Simulation summary

| Crystal | Case | Method | Remark | Result |
|---|---|---|---|---|
| a-In2O3 | O atom (of a hydroxyl; neighbours In at 2.15 Å (which has 5 O), In at 2.17 Å (5 O); H at 0.974 Å; 0.97 Å from the defect) at interstitial H (charge -1; as a hydroxyl; nearest metals In at 2.6 Å, In at 2.7 Å, In at 2.9 Å, In at 3.2 Å and In at 3.2 Å) | r2SCAN | such values missed their lab check; a learned potential made the glass; metals trap two of the electrons, and in HSE06 such forms are almost never as stable as charge +1; includes a lasting rearrangement of the glass; the sign means little, as η is near 1 | ¹⁷O quadrupolar coupling constant C_Q 6.32 MHz; quadrupolar asymmetry 0.81 |
| a-In-Ga-O (cation ratio In:Ga = 1:2) | O atom (bonded to 2 In and 2 Ga; 2.49 Å from the defect) at interstitial H (charge +1; as a hydroxyl; nearest metals Ga at 2.3 Å, In at 2.6 Å, In at 2.6 Å, Ga at 2.7 Å and Ga at 2.7 Å) | r2SCAN | such values missed their lab check; a learned potential made the glass | ¹⁷O quadrupolar coupling constant C_Q 1.01 MHz; quadrupolar asymmetry 0.70 |
| non-crystalline In–Ga–Zn oxide with [In]:[Ga]:[Zn] = 1:4:1 | O atom (bonded to 1 In and 2 Ga; 2.52 Å from the defect) (the higher in coupling of 2 such) at an O vacancy holding one H (charge -1; as H on metal; the missing O was bonded to 1 In and 2 Ga; nearest metals Ga at 1.8 Å, Ga at 2.0 Å, In at 2.5 Å, Zn at 3.3 Å and Ga at 3.4 Å) | HSE06 on r2SCAN geometries | such values missed their lab check; a learned potential made the glass; it may ionize in a larger cell; metals trap two of the electrons, and in HSE06 such forms are almost never as stable as charge +1 | ¹⁷O quadrupolar coupling constant C_Q 5.11 MHz |
| a-In-Zn-O (cation ratio In:Zn = 1:3) | O atom (bonded to 1 In and 3 Zn at 1.95 to 2.12 Å) (the higher in coupling of 2 such), undefected host, quenched structure no. 6 | LAK on r2SCAN geometries | such values missed their lab check; a learned potential made the glass | ¹⁷O quadrupolar coupling constant C_Q 3.00 MHz |
| amorphous In-Ga oxide (In:Ga = 1:5) | O atom (bonded to 3 Ga; 2.50 Å from the defect) at interstitial H (charge -1; as H on metal; nearest metals Ga at 1.6 Å, Ga at 2.3 Å, Ga at 2.4 Å, Ga at 2.8 Å and Ga at 3.0 Å) | r2SCAN | such values missed their lab check; a learned potential made the glass; usually not the lowest form at this charge | ¹⁷O quadrupolar coupling constant C_Q 5.61 MHz; quadrupolar asymmetry 0.41 |
| amorphous Ga-Zn oxide (Ga:Zn = 1:1) | O atom (bonded to 1 Ga and 2 Zn; 3.17 Å from the defect) at interstitial H (charge +1; as a hydroxyl; nearest metals Ga at 2.4 Å, Zn at 2.4 Å, Ga at 3.0 Å, Zn at 3.1 Å and Zn at 3.5 Å) | HSE06 on r2SCAN geometries | such values missed their lab check; a learned potential made the glass | ¹⁷O quadrupolar coupling constant C_Q 4.57 MHz |
| non-crystalline In–Ga–Zn oxide with [In]:[Ga]:[Zn] = 3:2:1 | O atom (bonded to 1 Ga and 2 Zn at 1.80 to 1.95 Å), undefected host, quenched structure no. 8 | LAK on r2SCAN geometries | such values missed their lab check; a learned potential made the glass | ¹⁷O quadrupolar coupling constant C_Q 3.59 MHz |
| amorphous Ga-Zn oxide (Ga:Zn = 1:5) | O atom (bonded to 3 Zn; 3.59 Å from the defect) at interstitial H (charge -1; as a hydroxyl; nearest metals Zn at 2.5 Å, Zn at 2.5 Å, Zn at 3.3 Å, Zn at 3.4 Å and Zn at 3.6 Å) | r2SCAN | such values missed their lab check; a learned potential made the glass; it may ionize in a larger cell; metals trap two of the electrons, and in HSE06 such forms are almost never as stable as charge +1 | ¹⁷O quadrupolar coupling constant C_Q 4.71 MHz; quadrupolar asymmetry 0.27 |
| a-In-Zn-O (cation ratio In:Zn = 2:1) | O atom (bonded to 4 In; 2.62 Å from the defect) at interstitial H (charge -1; as H on metal; nearest metals In at 1.8 Å, In at 1.9 Å, In at 3.0 Å, In at 3.4 Å and Zn at 3.7 Å) | LAK on r2SCAN geometries | such values missed their lab check; a learned potential made the glass; usually not the lowest form at this charge; includes a lasting rearrangement of the glass | ¹⁷O quadrupolar coupling constant C_Q -1.14 MHz |
| a-In-Zn-O (cation ratio In:Zn = 1:5) | O atom (bonded to 1 In and 3 Zn; 2.95 Å from the defect) at an O vacancy (charge +2; the missing O was bonded to 2 In and 2 Zn; nearest metals In at 2.2 Å, Zn at 2.2 Å, In at 2.4 Å, Zn at 2.5 Å and Zn at 3.2 Å) | LAK on r2SCAN geometries | such values missed their lab check; a learned potential made the glass; the structure isn't a minimum in HSE06 | ¹⁷O quadrupolar coupling constant C_Q -1.74 MHz |
| amorphous Ga-Zn oxide (Ga:Zn = 5:1) | O atom (bonded to 3 Ga; 3.08 Å from the defect) at an O vacancy (charge +2; the missing O was bonded to 3 Ga; nearest metals Ga at 1.6 Å, Ga at 2.2 Å, Ga at 2.6 Å, Ga at 3.3 Å and Ga at 3.4 Å) | LAK on r2SCAN geometries | such values missed their lab check; a learned potential made the glass; includes a lasting rearrangement of the glass | ¹⁷O quadrupolar coupling constant C_Q 4.51 MHz |
| amorphous InGaZnO4 | O atom (bonded to 2 In and 1 Ga; 3.75 Å from the defect) at an O vacancy holding one H (charge -1; as H on metal; the missing O was bonded to 3 In; nearest metals In at 1.7 Å, In at 1.8 Å, In at 2.2 Å, Zn at 3.1 Å and In at 3.2 Å) | HSE06 on r2SCAN geometries | such values missed their lab check; a learned potential made the glass; it may ionize in a larger cell; metals trap two of the electrons, and in HSE06 such forms are almost never as stable as charge +1 | ¹⁷O quadrupolar coupling constant C_Q 6.04 MHz |
| a-Ga-Zn-O (cation ratio Ga:Zn = 2:1) | O atom (bonded to 1 Ga and 2 Zn at 1.81 to 1.92 Å), undefected host, quenched structure no. 7 | r2SCAN with semicore states | such values missed their lab check; a learned potential made the glass | ¹⁷O quadrupolar coupling constant C_Q 5.73 MHz |
| a-Ga2O3 | O atom (bonded to 3 Ga; 2.61 Å from the defect) at an O vacancy (charge 0; the missing O was bonded to 3 Ga; nearest metals Ga at 1.6 Å, Ga at 1.6 Å, Ga at 2.7 Å, Ga at 3.1 Å and Ga at 3.6 Å) | LAK on r2SCAN geometries | such values missed their lab check; a learned potential made the glass | ¹⁷O quadrupolar coupling constant C_Q 4.77 MHz |
| non-crystalline In–Ga–Zn oxide with [In]:[Ga]:[Zn] = 2:1:3 | O atom (neighbours In at 2.05 Å (which has 6 O), In at 2.07 Å (6 O), In at 2.29 Å (5 O), In at 2.50 Å (4 O); 3.19 Å from the defect) at an O vacancy holding one H (charge -1; as H on metal; the missing O was bonded to 2 In and 2 Zn; nearest metals In at 1.4 Å, In at 2.3 Å, Zn at 2.4 Å, Zn at 3.1 Å and Zn at 3.1 Å) | r2SCAN | such values missed their lab check; a learned potential made the glass; it may ionize in a larger cell; metals trap two of the electrons, and in HSE06 such forms are almost never as stable as charge +1 | ¹⁷O quadrupolar coupling constant C_Q 3.79 MHz; quadrupolar asymmetry 0.37 |
| a-In-Ga-O (cation ratio In:Ga = 2:1) | O atom (bonded to 3 In and 1 Ga; to 2 In and 1 Ga without the defect; 2.34 Å from the defect) at an O vacancy with one H 4.3 Å away (charge -1; as H on metal; the missing O was bonded to 2 In and 1 Ga; the metals nearest to the vacant site are In at 1.8 Å, In at 2.0 Å, In at 2.2 Å, In at 2.3 Å and In at 3.8 Å) | r2SCAN | such values missed their lab check; a learned potential made the glass; it may ionize in a larger cell; metals trap two of the electrons, and in HSE06 such forms are almost never as stable as charge +1; the sign means little, as η is near 1 | ¹⁷O quadrupolar coupling constant C_Q -2.82 MHz; quadrupolar asymmetry 0.91 |
| a-In-Ga-O (cation ratio In:Ga = 1:1) | O atom (bonded to 3 In; 3.03 Å from the defect) at an O vacancy holding two H (charge 0; as two H on metals; the missing O was bonded to 2 In and 2 Ga; nearest metals Ga at 2.2 Å, Ga at 2.2 Å, In at 2.3 Å, In at 2.8 Å and In at 3.4 Å) | LAK on r2SCAN geometries | such values missed their lab check; a learned potential made the glass | ¹⁷O quadrupolar coupling constant C_Q 4.43 MHz |
| a-In-Zn-O (cation ratio In:Zn = 1:2) | O atom (bonded to 1 In and 3 Zn; 2.95 Å from the defect) at an O vacancy (charge 0; the missing O was bonded to 1 In and 3 Zn; nearest metals Zn at 1.5 Å, Zn at 1.7 Å, Zn at 1.8 Å, In at 2.8 Å and In at 2.9 Å) | HSE06 on r2SCAN geometries | such values missed their lab check; a learned potential made the glass | ¹⁷O quadrupolar coupling constant C_Q 1.29 MHz |
| non-crystalline In–Ga–Zn oxide with [In]:[Ga]:[Zn] = 5:1:6 | O atom (bonded to 2 In and 2 Zn; 2.21 Å from the defect) at an O vacancy (charge +2; the missing O was bonded to 2 In and 2 Zn; nearest metals Zn at 2.1 Å, In at 2.2 Å, In at 2.3 Å, Zn at 2.4 Å and Zn at 3.2 Å) | r2SCAN | such values missed their lab check; a learned potential made the glass | ¹⁷O quadrupolar coupling constant C_Q 3.65 MHz; quadrupolar asymmetry 0.37 |
| a-In-Zn-O (cation ratio In:Zn = 5:1) | O atom (bonded to 1 In and 3 Zn; 3.29 Å from the defect) at an O vacancy (charge +2; the missing O was bonded to 2 In and 1 Zn; nearest metals Zn at 2.1 Å, In at 2.5 Å, In at 2.5 Å, Zn at 2.6 Å and In at 3.4 Å) | r2SCAN | such values missed their lab check; a learned potential made the glass | ¹⁷O quadrupolar coupling constant C_Q 1.17 MHz; quadrupolar asymmetry 0.53 |
| non-crystalline In–Ga–Zn oxide with [In]:[Ga]:[Zn] = 10:1:1 | O atom (bonded to 2 In and 1 Ga at 1.82 to 2.14 Å), undefected host, quenched structure no. 7 | LAK on r2SCAN geometries | such values missed their lab check; a learned potential made the glass | ¹⁷O quadrupolar coupling constant C_Q -4.82 MHz |
| non-crystalline In–Ga–Zn oxide with [In]:[Ga]:[Zn] = 2:3:1 | O atom (bonded to 2 In and 2 Zn; 3.95 Å from the defect) at an O vacancy (charge 0; the missing O was bonded to 1 In, 2 Ga and 1 Zn; nearest metals In at 1.6 Å, Ga at 1.7 Å, Ga at 2.3 Å, Zn at 2.8 Å and Ga at 3.4 Å) | r2SCAN | such values missed their lab check; a learned potential made the glass | ¹⁷O quadrupolar coupling constant C_Q 1.33 MHz; quadrupolar asymmetry 0.10 |
| a-Ga-Zn-O (cation ratio Ga:Zn = 1:2) | O atom (bonded to 1 Ga and 3 Zn; 3.81 Å from the defect) at interstitial H (charge +1; as a hydroxyl; nearest metals Ga at 2.5 Å, Zn at 2.5 Å, Zn at 2.8 Å, Ga at 3.0 Å and Zn at 3.3 Å) | r2SCAN | such values missed their lab check; a learned potential made the glass; includes a lasting rearrangement of the glass | ¹⁷O quadrupolar coupling constant C_Q 3.39 MHz; quadrupolar asymmetry 0.31 |
| a-In-Zn-O (cation ratio In:Zn = 1:1) | O atom (bonded to 3 In and 1 Zn; 3.03 Å from the defect) at an O vacancy (charge +2; the missing O was bonded to 2 In and 2 Zn; nearest metals Zn at 2.1 Å, In at 2.3 Å, Zn at 2.5 Å, In at 3.0 Å and In at 3.6 Å) | LAK on r2SCAN geometries | such values missed their lab check; a learned potential made the glass; includes a lasting rearrangement of the glass | ¹⁷O quadrupolar coupling constant C_Q 1.90 MHz |